DFT results

gaseous ZrCl4(thf)⁺, doublet, cation of: tetrachloro(tetrahydrofuran)zirconium
functional: ωB97X-D3(BJ)
most positive spin population of an individual chlorine atom from Hirshfeld analysis: 0.53
Hirshfeld spin population on the tetrahydrofuran ligand: 0.00

gaseous GeCl3(OAc)⁻, doublet, anion of: (acetato)trichlorogermane
functional: ωB97X-D3(BJ)
most positive spin population of an individual chlorine atom from Hirshfeld analysis: 0.23
Hirshfeld spin population on the acetato ligand: 0.04

gaseous AlCl3(CO)⁺, doublet, cation of: carbonyltrichloroaluminium
functional: ωB97X-D3(BJ)
most positive spin population of an individual chlorine atom from Hirshfeld analysis: 0.50
Hirshfeld ρs(CO ligand): 0.00

gaseous GeCl3(NCO)⁻, doublet, anion of: trichloro(isocyanato)germane
functional: ωB97X-D3(BJ)
most positive spin population of an individual chlorine atom from Hirshfeld analysis: 0.23
Hirshfeld spin population on the isocyanato ligand: 0.04

gaseous TaCl4(OSiMe3)⁻, doublet, anion of: tetrachloro(trimethylsiloxo)tantalum
functional: ωB97X-D3(BJ)
most positive spin population of an individual chlorine atom from Hirshfeld analysis: 0.06
Hirshfeld spin population on the trimethylsiloxo ligand: 0.01

gaseous YCl3(NHMe2)⁻, doublet, anion of: trichloro(dimethylamine)yttrium
functional: ωB97X-D3(BJ)
most positive spin population of an individual chlorine atom from Hirshfeld analysis: 0.02
Hirshfeld spin population on the dimethylamine ligand: 0.12

gaseous WCl5(NH2)⁻, doublet, anion of: amidopentachlorotungsten
functional: ωB97X-D3(BJ)
most positive spin population of an individual chlorine atom from Hirshfeld analysis: 0.07
sum of Hirshfeld atomic spin populations over the amido ligand: 0.02

gaseous ZrCl4(PMe3)⁻, doublet, anion of: tetrachloro(trimethylphosphine)zirconium
functional: ωB97X-D3(BJ)
most positive spin population of an individual chlorine atom from Hirshfeld analysis: 0.06
PMe3 Hirshfeld spin population: 0.08

gaseous SnCl3(OiPr)⁺, doublet, cation of: trichloro(isopropoxo)tin
functional: ωB97X-D3(BJ)
remark: the ion is at best metastable
most positive spin population of an individual chlorine atom from Hirshfeld analysis: 0.01
Hirshfeld spin population (Nα − Nβ) of the iPrO moiety: 0.98

gaseous InCl2(dmp)⁻, doublet, anion of: dichloro(3-dimethylaminopropyl)indium
functional: ωB97X-D3(BJ)
most positive spin population of an individual chlorine atom from Hirshfeld analysis: 0.09
Hirshfeld spin population on the 3-dimethylaminopropyl ligand: 0.21

gaseous BCl2(OMe)⁺, doublet, cation of: dichloro(methoxy)borane
functional: ωB97X-D3(BJ)
most positive spin population of an individual chlorine atom from Hirshfeld analysis: 0.52
Hirshfeld ρ_spin(OCH₃): 0.00

gaseous TiCl3(OtBu)⁺, doublet, cation of: (tert-butoxo)trichlorotitanium
functional: ωB97X-D3(BJ)
remark: the ion is at best metastable
most positive spin population of an individual chlorine atom from Hirshfeld analysis: 0.02
spin population on t-BuO (Hirshfeld): 0.95

gaseous TaCl5(CO)⁺, doublet, cation of: carbonylpentachlorotantalum
functional: ωB97X-D3(BJ)
most positive spin population of an individual chlorine atom from Hirshfeld analysis: 0.50
Hirshfeld ρs(CO ligand): 0.00

gaseous WCl5(PMe3), name: pentachloro(trimethylphosphine)tungsten
functional: ωB97X-D3(BJ)
most positive spin population of an individual chlorine atom from Hirshfeld analysis: 0.09
PMe3 Hirshfeld spin population: 0.02

gaseous NbCl4(NHMe)⁻, doublet, anion of: tetrachloro(methylamido)niobium
functional: ωB97X-D3(BJ)
most positive spin population of an individual chlorine atom from Hirshfeld analysis: 0.06
Hirshfeld spin population on the methylamido ligand: 0.05

gaseous SnCl3(OCH2CF3)⁻, doublet, anion of: trichloro(2,2,2-trifluoroethoxo)tin
functional: ωB97X-D3(BJ)
most positive spin population of an individual chlorine atom from Hirshfeld analysis: 0.22
Hirshfeld spin population on the 2,2,2-trifluoroethoxo ligand: 0.03

gaseous SnCl4(OH2)⁺, doublet, cation of: aquatetrachlorotin
functional: ωB97X-D3(BJ)
most positive spin population of an individual chlorine atom from Hirshfeld analysis: 0.60
Hirshfeld spin population on the aqua ligand: 0.0

gaseous SiCl3(OSiH3)⁺, doublet, cation of: trichloro(siloxy)silane
functional: ωB97X-D3(BJ)
most positive spin population of an individual chlorine atom from Hirshfeld analysis: 0.37
Hirshfeld spin population on the siloxo ligand: 0.60

gaseous PCl2(NEt2)⁻, doublet, anion of: dichloro(diethylamino)phosphine
functional: ωB97X-D3(BJ)
most positive spin population of an individual chlorine atom from Hirshfeld analysis: 0.05
Hirshfeld spin population on the NEt2 ligand: 0.17

gaseous ZrCl3(NHtBu)⁺, doublet, cation of: (tert-butylamido)trichlorozirconium
functional: ωB97X-D3(BJ)
most positive spin population of an individual chlorine atom from Hirshfeld analysis: 0.01
Hirshfeld spin population on the tert-butylamido ligand: 0.93

gaseous MoCl4(OEt)⁻, triplet, anion of: tetrachloro(ethoxo)molybdenum
functional: ωB97X-D3(BJ)
most positive spin population of an individual chlorine atom from Hirshfeld analysis: 0.10
Hirshfeld spin population on the ethoxy ligand: 0.06

gaseous SiCl2(PMe3)⁻, doublet, anion of: dichloro(trimethylphosphine)silicon
functional: ωB97X-D3(BJ)
most positive spin population of an individual chlorine atom from Hirshfeld analysis: 0.07
PMe3 Hirshfeld spin population: 0.18

gaseous GaCl3(thf)⁺, doublet, cation of: trichloro(tetrahydrofuran)gallium
functional: ωB97X-D3(BJ)
most positive spin population of an individual chlorine atom from Hirshfeld analysis: 0.50
Hirshfeld spin population on the tetrahydrofuran ligand: 0.00

gaseous HfCl4(NHMe2)⁻, doublet, anion of: tetrachloro(dimethylamine)hafnium
functional: ωB97X-D3(BJ)
most positive spin population of an individual chlorine atom from Hirshfeld analysis: 0.07
Hirshfeld spin population on the dimethylamine ligand: 0.07